With PBEsol on rescaled r²SCAN geometries, we obtain for an excess fluorine atom in a-Ti42C17N41 (ensemble average over cells, no zero-point contribution) (remark: not checked against measurements; a cell of the glass isn't fully settled; the settled glass's own saddles weren't calculated, which makes the barrier unsure; for H in metallic glasses such barriers are mostly above the measured ones; a learned potential made the glass) an activation energy of permeation (per atom, from F2 gas) of -1.55 eV.
Calculations on an O atom (bonded to 1 In and 2 Ga; to 2 In and 2 Ga without the defect; 3.15 Å from the defect) at interstitial H (charge +1; as a hydroxyl; nearest metals Ga at 2.3 Å, Ga at 2.5 Å, In at 2.7 Å, In at 2.8 Å and Ga at 3.3 Å) in indium gallium oxide (amorphous, 1 In per 1 Ga) with HSE06 on r²SCAN geometries (remark: such values missed their lab check; a learned potential made the glass; includes a lasting rearrangement of the glass) yield a quadrupole coupling C_Q of ¹⁷O of -5.29 MHz.
With binary-encounter-Bethe (BEB) theory on G0W0 levels//ωB97X-D3(BJ), we obtain for gaseous MoF3(NH2) (name: amidotrifluoromolybdenum) (remark: not checked against measurements) a peak total electron-impact ionization cross section of 11.0 Å² and an electron energy at the peak of the ionization cross section of 99 eV.
Calculations on the aqueous conversion of [Y(C2H3O2)(OH)(H2O)5]⁺ (distorted dodecahedral, singlet, ligand bound by 2 carboxyl O) to [Y(C2H3O2)(OH)(H2O)4]⁺ (pentagonal bipyramidal, singlet, ligand bound by 2 carboxyl O) (balanced by liquid water; ligand, in any protonation state: acetate) with r²SCAN-D4/SMD//B3LYP-D4 with no outer waters (remark: not checked against measurements) yield a standard Gibbs energy change at 25 °C of -3.8 kJ/mol.
Calculations on gaseous SnH2(C2H4) (name: (ethylene)dihydridotin) with binary-encounter-Bethe (BEB) theory on G0W0 levels//ωB97X-D3(BJ) (remark: not checked against measurements) yield a total electron-impact ionization cross section at 70 eV of 11.4 Å², a total electron-impact ionization cross section at 100 eV of 10.5 Å², a total electron-impact ionization cross section at 200 eV of 7.76 Å², a total electron-impact ionization cross section at 500 eV of 4.32 Å² and a total electron-impact ionization cross section at 1000 eV of 2.56 Å².
Calculations on vacancy-mediated migration of Ag in titanium monosilicide in Pnma, orthorhombic (substituting for Ti, with an Ti vacancy partner, cell setting b < c < a, rich conditions bounded by the elemental phases or by spontaneous vacancy formation, other compounds neglected) with RPBE on r²SCAN geometries (remark: the same calculation in r2SCAN missed its lab check; diffusion in real samples may be far faster) yield an activation energy of diffusion with equilibrium vacancies (Ti-rich) of 5.78 eV and an activation energy of diffusion with equilibrium vacancies (Si-rich) of 4.31 eV.
Calculations on an H atom (neighbours Zn at 1.67 Å (which has 4 O), In at 1.86 Å (5 O); nearest O at 2.49 and 2.67 Å) at interstitial H (charge -1; as H on metal; nearest metals Zn at 1.7 Å, In at 1.9 Å, In at 2.7 Å, In at 3.1 Å and In at 3.2 Å) in indium zinc oxide (amorphous, 2 In per 1 Zn) with LAK on r²SCAN geometries (remark: such values missed their lab check, which had only other elements; a learned potential made the glass; usually not the lowest form at this charge) yield a quadrupole coupling C_Q of ²H of 0.067 MHz and a field-gradient asymmetry η of 0.29.
With r²SCAN-D4/SMD//B3LYP-D4, we obtain for rupture of the Si-B bond between SiF3 and BH3 in the monoanionic boron-doped silicon cluster by the OH⁻ anion in water (with 3 extra explicit water molecules and 1 M etchant, via an associative route) (remark: this method missed its lab check; continuum solvation is poor at so high a charge) a Gibbs energy of the third intermediate relative to the separated reactants (adduct, 25 °C) of -5.4 kJ/mol and a Gibbs energy of the product complex relative to the separated reactants (25 °C) of -109.5 kJ/mol.
With HISS, we obtain for near-interface P_In in an Al2O3/InP(001) stack with an In-terminated InP surface (interface 1 (Al2O3 on the upper cation-terminated (001) face of InP), 0.9 Å into InP, bonded to 2 O + 2 P) (remark: one site in one model; includes a wider rearrangement of the stack; not converged with the cell's size; the same calculation in HSE06 missed its lab check) an effective correlation energy U (charge -1) of 0.05 eV.
Calculations on Pt at a substitutional site paired with Bi at a substitutional site in elemental silicon (M_tot = 0 μ_B at q = +1, M_tot = 1 μ_B at q = 0) with HISS (remark: the spin is unsure; this method missed its lab check) yield a transition level above valence band (+1/0) of 0.66 eV and a transition level below conduction band (+1/0) of 0.76 eV.
With RPBE on rescaled r²SCAN geometries, we obtain for a free-standing (010) slab, 0.62 nm thick, of titanium disilicide in Fddd, orthorhombic (a the smallest lattice constant and c the largest, thickness 9 atomic layers, Si outermost on each face with the cut 0.72 Å above the next Ti layer, ordered one-sided adsorption of 4.9 O atoms per square nanometer on top) a density of states at the Fermi level (per atom of the conductor) of 0.403 states/(eV atom).
Calculations on a surface N atom (bonded to 3 Ga, and to Al of the adsorbate; 0.1 Å above the adsorbate-free surface's top heavy atom; one of 2 alike) beside reacted AlMe3 (split into CH3Al (on Ga and N) and 2 × CH3 (on Ga)) on clean GaN(10-10) (at a coverage of 1.01/nm²) with r²SCAN ΔSCF on r²SCAN+rVV10 geometries (remark: its lab check passed, but had no case like this; other products may be lower) yield a core-level N 1s binding energy (from the vacuum level of the adsorbate-free surface, calibrated to one measured line) of 401.65 eV, a core-level N 1s binding-energy shift (relative to the substrate's own line) of -0.14 eV, an initial-state part of the N 1s shift (relative to the substrate's own line) of -0.30 eV and a final-state (screening) part of the N 1s shift (relative to the substrate's own line) of 0.16 eV.
Calculations on a surface Si atom (bonded to 4 Co, and to Hf of the adsorbate; 1.5 Å below the adsorbate-free surface's top heavy atom) beside intact adsorbed HfCp(NMe2)3 on clean CoSi2(111) with the surface stacking sequence Si/Co/Si (at a coverage of 0.91/nm²) with PBEsol ΔSCF on r²SCAN+rVV10 geometries (remark: its lab check passed, but had no case like this; partly dissociated, with a bond stretched by over 18%) yield a core-level Si 2p3/2 binding energy (from the Fermi level, calibrated to one measured line) of 99.54 eV and a core-level Si 2p3/2 binding-energy shift (relative to the substrate's own line) of -0.04 eV.
With DD-r²SCAN, we obtain for Ag on Zn's site next to interstitial H in wurtzite ZnO in P63mc (in its lowest form at each charge) (remark: not checked against measurements) a relaxation volume (charge +1, Fermi level at the valence band top) of 12.4 Å³, a relaxation volume (charge +1, Fermi level at the conduction band bottom) of 14.9 Å³, a slope of the formation energy with tensile biaxial strain in the (001) plane (charge +1, Fermi level at the valence band top) of -234 meV/%, a slope of the formation energy with tensile strain under uniaxial stress along [100] (charge +1, Fermi level at the valence band top, minimum over orientations) of -84 meV/% and a slope of the formation energy with tensile strain under uniaxial stress along [100] (charge +1, Fermi level at the valence band top, maximum over orientations) of -54 meV/%.
With LAK on r²SCAN geometries, we obtain for an O atom (bonded to 2 In and 1 Ga; 3.52 Å from the defect) at an O vacancy holding two H (charge +2; as one H on metal and a hydroxyl; the missing O was bonded to 2 In and 2 Ga; nearest metals Ga at 1.8 Å, In at 2.4 Å, Ga at 2.4 Å, In at 2.4 Å and Ga at 3.4 Å) in amorphous In-Ga oxide (In:Ga = 3:1) (remark: such values missed their lab check; a learned potential made the glass) a quadrupole coupling C_Q of ¹⁷O of 5.06 MHz.
Calculations on Ga on Al's site next to a vacancy of O in alpha-Al2O3 in R-3c (charge -1, spin 1/2, about C1 symmetry, nucleus: O with 4 Al at 1.85 to 2.01 Å, 2.95 Å from the atom with the most spin) with HSE yield an isotropic ¹⁷O hyperfine coupling a of -37.8 MHz, an axial ¹⁷O hyperfine coupling b (A∥ = a + 2b) of -3.89 MHz, a quadrupole coupling eQVzz/h of ¹⁷O of 2.44 MHz, a field-gradient asymmetry η of 0.60, a net spin on the atom (in its Voronoi cell) of 0.033 electrons and a net s spin on the atom (in its PAW sphere) of 0.004 electrons.
With HSE06 on r²SCAN geometries, we obtain for an O atom (bonded to 1 In and 2 Ga at 1.84 to 2.15 Å) (the lower in coupling of 2 such) in indium gallium oxide (amorphous, 1 In per 2 Ga) (sample 7, generated by quenching, no defect introduced) (remark: such values missed their lab check; a learned potential made the glass) a quadrupole coupling C_Q of ¹⁷O of 5.14 MHz.
With r²SCAN, we obtain for O vacancy in the vicinity of the a-SiO2/a-ZrO2 interface (1.2 Å into the a-ZrO2 from interface 1) (remark: one site in one model; a metastable level in HSE06; the glass itself may hold the carrier; the same calculation in HSE06 missed its lab check) a transition level above valence band of amorphous ZrO2 (+1/0) of 3.03 eV.
Calculations on interstitial Cl in a non-crystalline In-Ga-Zn mixed oxide (In:Ga:Zn = 2:1:2 by moles of metal) (for EF at the CB minimum and ½Cl2 as the reservoir, at the position where Cl settles at charge -1 as chloride, with bond distances of 2.36 Å to Zn and of 2.58 and 2.83 Å to In) with DD-PBE0 (remark: a learned potential made the glass; not checked against measurements; one site in one model; includes a lasting rearrangement of the glass) yield a formation energy (charge -1) of -1.83 eV.
Calculations on perovskite SrHfO3 with 2 substitutional In_Hf and 1 V_O in 8 formula units (minimum-energy configuration among those sampled, fully optimized, Pm symmetry, a ≤ b ≤ c in pseudocubic notation, monodomain, clamped-cell response at 0 K) with r²SCAN+rVV10 with PBEsol's Born charges and ε∞ (remark: this method missed its lab check) yield a lowest principal static permittivity of 20.9, a middle principal static permittivity of 24.5 and a highest principal static permittivity of 25.3.
Calculations on a Ga atom (bonded to 4 O; 2.75 Å from the defect) at interstitial H (charge +1; as a hydroxyl; nearest metals Ga at 2.5 Å, Ga at 2.6 Å, Ga at 2.7 Å, Zn at 2.9 Å and Ga at 2.9 Å) in gallium zinc oxide (amorphous, 2 Ga per 1 Zn) with r²SCAN (remark: such values missed their lab check; a learned potential made the glass; includes a lasting rearrangement of the glass) yield a quadrupole coupling C_Q of ⁷¹Ga of 7.4 MHz and a field-gradient asymmetry η of 0.53.
Calculations on the reaction O-Ti(C5H5)(NMe2)2* + H2O → O-Ti(C5H5)(NMe2)(OH)* + HNMe2 (co-reactant's ligand exchange; following O-H* + TiCp(NMe2)3 → O-Ti(C5H5)(NMe2)2* + HNMe2; the grafted Ti is bonded to one O of the surface) on α-cristobalite SiO2(101) with 4.9 single silanols per nm² (1.63 nm² cell) with r²SCAN+rVV10 yield a lower bound on the transition state's imaginary frequency of 332 cm-1.
With harmonic transition-state theory on rev-vdW-DF2, we obtain for CH2CCHCO(ads) → CHCCHCO(ads) + H(ads) on RuAl(110) with mixed Al/Ru termination (remark: this method missed its lab check on barriers) a log10 of the forward rate constant in s⁻¹ (200 °C) of 13.0, a log10 of the forward rate constant in s⁻¹ (300 °C) of 13.0, a log10 of the forward rate constant in s⁻¹ (400 °C) of 13.1 and a log10 of the backward rate constant in s⁻¹ (300 °C, per site at unit coverages) of 6.8.
Calculations on one Cl2 molecule in amorphous GeSe2 (at one cell's lowest site, centred 3.14 Å from the nearest atom of the undisturbed glass, closest contact Cl to Se 2.93 Å, at rest) with r²SCAN+rVV10 (remark: a learned potential made the glass; for the intact gas, which may also react with the glass) yield a harmonic wavenumber of the guest with the glass held still (highest mode) of 310 cm-1, a harmonic wavenumber of the guest with the glass held still (2nd highest mode) of 160 cm-1, a harmonic wavenumber of the guest with the glass held still (3rd highest mode) of 150 cm-1, a harmonic wavenumber of the guest with the glass held still (4th highest mode) of 90 cm-1, a harmonic wavenumber of the guest with the glass held still (5th highest mode) of 80 cm-1 and a harmonic wavenumber of the guest with the glass held still (6th highest mode) of 60 cm-1.
Calculations on an individual Nb adatom at the Pd(111) B-step with triangular microfacets with transition-state theory on r²SCAN+rVV10 with PBEsol's prefactor (remark: this method missed its lab check on barriers; the adatom is metastable, as it's lower once it enters or rearranges the surface; the slab's magnetism may be an artefact; only a scale, as the barrier is under 3 kT) yield a rate per path of hopping on the terrace (25 °C) of 1.1e+12 s⁻¹, a rate per path of hopping on the terrace (100 °C) of 1.4e+12 s⁻¹, a rate per path of hopping on the terrace (250 °C) of 1.9e+12 s⁻¹ and a rate per path of hopping on the terrace (400 °C) of 2.2e+12 s⁻¹.
Calculations on Yb dopant on the Ga sublattice at the (21-30)-plane 180° domain wall in wurtzite GaN (kinked IDB*, kink spacing 2½ cells, migrating by kink motion, charge state 0, one defect per 87 Å² of wall) with r²SCAN on r²SCAN+rVV10 geometries (remark: not checked against measurements) yield a binding energy to the wall (positive if they attract) of 0.107 eV and a size of its energy difference between the two domains of 0.000 eV.
Calculations on an ordered monolayer of the silanetriol C8H20O3Si (O-H* + R-Si(OH)3 → O-Si(OH)2R* + H2O, R = octyl) on monoclinic HfO2(-111), hydroxylated with 2.3 singly coordinated (terminal) OH and 2.3 bridging OH per nm² with optB88-vdW on rev-vdW-DF2 geometries (remark: not checked against measurements; the silanes aren't cross-linked; a small difference, which magnifies errors; at one density or more, protons moved, so the layer isn't quite the equation's product; at one density or more, includes a rearrangement of the surface) yield a reaction energy per added molecule (on going from 2.29 to 4.58 per nm², negative if favourable) of -1.4 eV.
With rev-vdW-DF2//r²SCAN+rVV10, we obtain for the etch step *InF4 + HCl(g) → *InF4-Cl + H (on 1 F) (HCl splitting its H-Cl bond) on fluorinated (111) surface of bixbyite In2O3 (10.1 F per nm²) (in-plane cell area of 1.78 nm²) (remark: not checked against measurements; a barrierless path may exist; the surface has many forms, and lower ones may exist) an activation barrier (from the adsorbed state) of 0.04 eV and a transition-state energy (relative to the separated reactants) of -0.33 eV.
With r²SCAN, we obtain for an O atom (bonded to 1 Ga and 2 Zn; 2.92 Å from the defect) at interstitial H (charge +1; as a hydroxyl; nearest metals Zn at 2.4 Å, Zn at 2.5 Å, Zn at 2.5 Å, Ga at 3.0 Å and Zn at 3.0 Å) in gallium zinc oxide (amorphous, 1 Ga per 1 Zn) (remark: not checked against measurements; a learned potential made the glass; without the cell's charged background, about 0.2 eV higher per unit of positive charge; with the core hole its sign may differ) an initial-state O 1s binding-energy shift (relative to its element's mean in the defect-free film) of -0.87 eV and an initial-state O 1s binding-energy shift (relative to the same atom without the defect) of 0.08 eV.
Calculations on an O atom (bonded to 1 Ga at 1.85 Å and 3 Zn at 2.06 to 2.18 Å; 4.9 Å from the defect's centre; 5.9 Å into the amorphous InGaZn4O7 from the other interface) at an O vacancy (charge +2; 5.5 Å into the amorphous InGaZn4O7 from the interface) in a stack of a-HfO2-coated a-InGaZn4O7 with r²SCAN ΔSCF on HSE06 geometries (remark: atoms' shifts narrowly missed their lab check; one small model of the interface; includes a wider rearrangement of the stack) yield a core-level O 1s binding-energy shift (relative to the same atom without the defect) of 0.65 eV.
Calculations on interstitial Pd in Zn4SeS3 in P-43m (an ordered alloy) with DD-RSH-CAM (remark: a lower state may be missing; less sure for a partly filled d or f shell; this method missed its lab check) yield a transition level above valence band (+2/+1) of 0.46 eV, a transition level below conduction band (+2/+1) of 3.25 eV, a transition level above valence band (+1/0) of 1.51 eV and a transition level below conduction band (+1/0) of 2.20 eV.
With HSE06 at r²SCAN's lattice, we obtain for N on Se's site in zinc-blende ZnSe in F-43m (charge -1, Td symmetry) a mean distance from N to 4 Zn neighbours (for the defect's N, 64-site cell, one k-point) of 1.968 Å.